Computed values

compound & system & functional & remark & result \\
\hline
Ge-H bond cleavage in Ge(SiH$_{3}$)$_{2}$F-H (SiGe cluster model) by aqueous OH⁻ & 3 further explicit waters, etchant at 1 mol/L, associative path & LC-ωPBE-D3(BJ)/SMD//B3LYP-D4 & this method missed its lab check; in ωB97M-V/SMD it lies below a neighboring minimum, so is no barrier from that side & Gibbs energy of the first transition state relative to the separated reactants (Ge-O forms and 2 H transfers, 25 °C) 32.7 kJ/mol \\
breaking of the Ge-Si bond in a cluster model of SiGe, Ge(SiH$_{3}$)(OH)$_{2}$-SiH$_{3}$, on reaction with HF in the aqueous phase & 3 further explicit waters, etchant at 1 mol/L, associative path & PBE0-D3(BJ)/SMD//B3LYP-D4 & this method missed its lab check; in ωB97M-V/SMD it lies below a neighboring minimum, so is no barrier from that side & Gibbs energy of the first transition state relative to the separated reactants (Ge-F forms and 2 H transfers, 25 °C) 42.9 kJ/mol; Gibbs energy of the third transition state relative to the separated reactants (2 H transfers, 25 °C) 131.1 kJ/mol \\
breaking of the Ge-H bond by aqueous OH⁻ in germanium modeled as the cluster GeH(GeH$_{3}$)$_{2}$-H & 3 further explicit waters, etchant at 1 mol/L, direct path with no adduct & PBE0-D3(BJ)/SMD//B3LYP-D4 & this method missed its lab check; no saddle was found, so a constrained structure stands in for it & Gibbs energy of the first transition state relative to the separated reactants (Ge-O forms and Ge-H breaks, 25 °C) 125.1 kJ/mol \\
HO$_{2}$⁻-induced Zr–O scission in Zr(OH)$_{3}$-OZr(OH)$_{3}$ (a cluster mimicking ZrO$_{2}$) in aqueous medium via a pathway that preserves the reagent's O–O bond & 3 further explicit waters, etchant at 1 mol/L, a path on which the metal first binds the new group & PBE0-D3(BJ)/SMD//B3LYP-D4 & this method missed its lab check; no saddle was found, so a constrained structure stands in for it; includes the metal's uptake of water; the metal may hold too few waters; forms with a further bridge, which can be much lower, were left out & Gibbs energy of the first transition state relative to the separated reactants (Zr-O forms, 25 °C) -54.1 kJ/mol \\
hydrolytic cleavage of the silicon–germanium bond of the SiGe model compound SiH(GeH$_{3}$)F-GeH$_{3}$ by H2O in an aqueous medium & 3 further explicit waters, in pure water, associative path & r2SCAN-D4/SMD//B3LYP-D4 & this method missed its lab check; in ωB97M-V/SMD it lies below a neighboring minimum, so is no barrier from that side & Gibbs energy of the first transition state relative to the separated reactants (Si-O forms and 2 H transfers, 25 °C) 54.3 kJ/mol; Gibbs energy of the third transition state relative to the separated reactants (H transfer, 25 °C) 47.7 kJ/mol \\
aqueous-phase oxidation of In(OH)$_{2}$(H$_{2}$O)-PH$_{2}$ (a model cluster for InP) with Cl$_{2}$ at the In-P bond & 3 further explicit waters, etchant at 1 mol/L, multistep oxidation & r2SCAN-D4/SMD//B3LYP-D4 & this method missed its lab check; in ωB97M-V/SMD it lies below a neighboring minimum, so is no barrier from that side; includes the metal's uptake of water; the metal may hold too few waters & Gibbs energy of the first transition state relative to the separated reactants (P-Cl forms and Cl-Cl breaks, 25 °C) 10.0 kJ/mol \\
the aqueous oxidation of the Si-H bond of Si(GeH3)2(OH)-H (a cluster model of SiGe) by H2O2 & 3 further explicit waters, etchant at 1 mol/L, multistep oxidation & LC-ωPBE-D3(BJ)/SMD//B3LYP-D4 & this method missed its lab check; in ωB97M-V/SMD it lies below a neighboring minimum, so is no barrier from that side & Gibbs energy of the first transition state relative to the separated reactants (Si-O forms and H transfer, 25 °C) 87.7 kJ/mol \\
the aqueous cleavage of the Si-Si bond of SiHF-Si on an edge of a ten-atom cage cut from silicon and capped with H, as on a (100) face (a cluster model of silicon) by HF & 3 further explicit waters, etchant at 1 mol/L, associative path & ωB97M-V/C-PCM//B3LYP-D4 & this method missed its lab check; in ωB97M-V/SMD it lies below a neighboring minimum, so is no barrier from that side & Gibbs energy of the first transition state relative to the separated reactants (Si-F forms and H transfer, 25 °C) 36.5 kJ/mol; Gibbs energy of the third transition state relative to the separated reactants (H transfer, 25 °C) 66.7 kJ/mol \\
the aqueous cleavage of the Ge-Si bond of GeH3-SiH3 (a cluster model of SiGe) by F⁻ & 3 further explicit waters, etchant at 1 mol/L, direct path with no adduct & ωB97M-V/SMD//B3LYP-D4 & this method missed its lab check; no saddle was found, so a constrained structure stands in for it; in ωB97M-V/SMD it lies below a neighboring minimum, so is no barrier from that side & Gibbs energy of the first transition state relative to the separated reactants (Ge-F forms and Ge-Si breaks, 25 °C) 154.3 kJ/mol; Gibbs energy of the second transition state relative to the separated reactants (Ge-O forms, 25 °C) 159.0 kJ/mol \\
hydrolytic Si–N scission mediated by aqueous H$_{3}$PO$_{4}$ in a Si(NH$_{2}$)F$_{2}$-N(SiH$_{3}$)$_{2}$ cluster representing silicon nitride & 3 further explicit waters, etchant at 1 mol/L, associative path & LC-ωPBE-D3(BJ)/SMD//B3LYP-D4 & this method missed its lab check; in ωB97M-V/SMD it lies below a neighboring minimum, so is no barrier from that side & Gibbs energy of the first transition state relative to the separated reactants (Si-O forms, 25 °C) 32.6 kJ/mol; Gibbs energy of the second transition state relative to the separated reactants (H transfer, 25 °C) 6.1 kJ/mol \\
Ge-Ge bond cleavage by HF in the germanium cluster model Ge(GeH$_{3}$)F$_{2}$-GeH$_{3}$ in water & 3 further explicit waters, etchant at 1 mol/L, direct path with no adduct & r2SCAN-D4/SMD//B3LYP-D4 & this method missed its lab check; the vibrations don't confirm a saddle & Gibbs energy of the first transition state relative to the separated reactants (Ge-F forms, Ge-Ge breaks and 2 H transfers, 25 °C) 140.2 kJ/mol \\
silicon–hydrogen bond scission in SiH$_{2}$F-H on reaction with OH⁻ under aqueous conditions & 3 further explicit waters, etchant at 1 mol/L, associative path & DLPNO-CCSD(T)/CBS//B3LYP-D4 plus ωB97M-V/SMD solvation & this method missed its lab check; no saddle was found, so a constrained structure stands in for it; in ωB97M-V/SMD it lies below a neighboring minimum, so is no barrier from that side & Gibbs energy of the first transition state relative to the separated reactants (Si-O forms and H transfer, 25 °C) 31.4 kJ/mol \\
oxidation of the Si–Si bond in the silicon cluster model SiH$_{2}$(OH)–SiH$_{3}$ by aqueous peracetic acid & 3 further explicit waters, etchant at 1 mol/L, multistep oxidation & r2SCAN-D4/SMD//B3LYP-D4 & this method missed its lab check; in ωB97M-V/SMD it lies below a neighboring minimum, so is no barrier from that side & Gibbs energy of the first transition state relative to the separated reactants (Si-O forms and 2 H transfers, 25 °C) 52.3 kJ/mol \\
aqueous etch step in which acetic acid breaks the Mo-O bond of the MoO$_{3}$ model cluster MoO$_{2}$(OH)-OMoO$_{2}$OH & 3 further explicit waters, etchant at 1 mol/L, a path on which the metal first binds the new group & ωB97M-V/C-PCM//B3LYP-D4 & this method missed its lab check; in ωB97M-V/SMD it lies below a neighboring minimum, so is no barrier from that side; includes the metal's uptake of water; the metal may hold too few waters; forms with a further bridge, which can be much lower, were left out & Gibbs energy of the first transition state relative to the separated reactants (Mo-O forms and H transfer, 25 °C) 12.3 kJ/mol; Gibbs energy of the fourth transition state relative to the separated reactants (Mo-O breaks, 25 °C) 24.9 kJ/mol \\
breaking of the Ti-O bond in a cluster model of TiO$_{2}$, Ti(OH)$_{3}$-OTi(OH)$_{3}$, on reaction with HF in the aqueous phase & 3 further explicit waters, etchant at 1 mol/L, a path on which the metal first binds the new group & ωB97M-V/SMD//B3LYP-D4 & this method missed its lab check; in ωB97M-V/SMD it lies below a neighboring minimum, so is no barrier from that side; includes the metal's uptake of water; the metal may hold too few waters; forms with a further bridge, which can be much lower, were left out & Gibbs energy of the first transition state relative to the separated reactants (Ti-F forms and H transfer, 25 °C) 17.8 kJ/mol \\
the aqueous cleavage of the Si-O bond of SiH3-OSiH3 (a cluster model of hydrogen silsesquioxane) by F⁻ & 3 further explicit waters, etchant at 1 mol/L, associative path & r2SCAN-D4/SMD//B3LYP-D4 & this method missed its lab check; no saddle was found, so a constrained structure stands in for it & Gibbs energy of the first transition state relative to the separated reactants (Si-F forms, 25 °C) 55.7 kJ/mol; Gibbs energy of the second transition state relative to the separated reactants (Si-O breaks, 25 °C) 61.4 kJ/mol \\
reaction of aqueous OH⁻ with Si(SiH$_{3}$)$_{3}$-F (a cluster model of Si after halogen etching) that breaks the Si-F bond & 1 further explicit water, etchant at 1 mol/L, associative path & DLPNO-CCSD(T)/CBS//B3LYP-D4 plus ωB97M-V/SMD solvation & this method missed its lab check; no saddle was found, so a constrained structure stands in for it; with so few waters the separated reactants lie too high, so the etchant seems too reactive & Gibbs energy of the first transition state relative to the separated reactants (Si-O forms and H transfer, 25 °C) 33.0 kJ/mol \\
Si nitride Si-N scission by HF (Si(NH$_{2}$)$_{2}$F-NHSiH$_{3}$ cluster, aqueous phase) & 2 further explicit waters, etchant at 1 mol/L, associative path & r2SCAN-D4/SMD//B3LYP-D4 & this method missed its lab check; in ωB97M-V/SMD it lies below a neighboring minimum, so is no barrier from that side & Gibbs energy of the first transition state relative to the separated reactants (Si-F forms, 25 °C) 16.6 kJ/mol; Gibbs energy of the third transition state relative to the separated reactants (H transfer, 25 °C) -49.5 kJ/mol \\
aqueous SiH$_{2}$F-GeH$_{3}$ + HF$_{2}$⁻ reaction (Si–Ge cleavage, SiGe cluster model) & 3 further explicit waters, etchant at 1 mol/L, associative path & ωB97M-V/C-PCM//B3LYP-D4 & this method missed its lab check; no saddle was found, so a constrained structure stands in for it & Gibbs energy of the first transition state relative to the separated reactants (Si-F forms, 25 °C) 32.3 kJ/mol \\
F⁻-induced Si–Ge bond scission in the SiGe model cluster SiH(GeH$_{3}$)F-GeH$_{3}$ in water & 3 further explicit waters, etchant at 1 mol/L, associative path & ωB97M-V/SMD//B3LYP-D4 & this method missed its lab check; no saddle was found, so a constrained structure stands in for it; in ωB97M-V/SMD it lies below a neighboring minimum, so is no barrier from that side & Gibbs energy of the first transition state relative to the separated reactants (Si-F forms, 25 °C) 30.7 kJ/mol \\
the aqueous cleavage of the Si-Si bond of Si(OSiH3)(SiH3)(OH)-SiH3 (a cluster model of silicon with oxygen) by water & 3 further explicit waters, in pure water, associative path & ωB97M-V/SMD//B3LYP-D4 & this method missed its lab check; in ωB97M-V/SMD it lies below a neighboring minimum, so is no barrier from that side & Gibbs energy of the first transition state relative to the separated reactants (Si-O forms and 2 H transfers, 25 °C) 81.1 kJ/mol; Gibbs energy of the third transition state relative to the separated reactants (H transfer, 25 °C) 70.2 kJ/mol \\
reaction in which H$_{2}$O$_{2}$ oxidizes the Si–Ge bond of Si(OSiH$_{3}$)(GeH$_{3}$)$_{2}$-GeH$_{3}$, a molecular model of SiGe underneath its native oxide, in water & 3 further explicit waters, etchant at 1 mol/L, multistep oxidation & LC-ωPBE-D3(BJ)/SMD//B3LYP-D4 & this method missed its lab check; in ωB97M-V/SMD it lies below a neighboring minimum, so is no barrier from that side & Gibbs energy of the first transition state relative to the separated reactants (Si-O forms and 2 H transfers, 25 °C) 84.0 kJ/mol \\
Ge–O hydrolysis of SiGe oxide by liquid water (cluster model: Ge(OH)$_{3}$-OSi(OH)$_{3}$) & 3 further explicit waters, in pure water, associative path & ωB97M-V/SMD//B3LYP-D4 & this method missed its lab check; in ωB97M-V/SMD it lies below a neighboring minimum, so is no barrier from that side & Gibbs energy of the first transition state relative to the separated reactants (Ge-O forms, 25 °C) 18.7 kJ/mol; Gibbs energy of the second transition state relative to the separated reactants (2 H transfers, 25 °C) 44.9 kJ/mol; Gibbs energy of the third transition state relative to the separated reactants (H transfer, 25 °C) 43.4 kJ/mol \\
aqueous cleavage of the Si-Ge bond of Si(OSiH3)3-GeH3 (a cluster model of SiGe under its native oxide) by F⁻ & 3 further explicit waters, etchant at 1 mol/L, associative path & ωB97M-V/C-PCM//B3LYP-D4 & this method missed its lab check; in ωB97M-V/SMD it lies below a neighboring minimum, so is no barrier from that side & Gibbs energy of the first transition state relative to the separated reactants (Si-F forms, 25 °C) 37.5 kJ/mol \\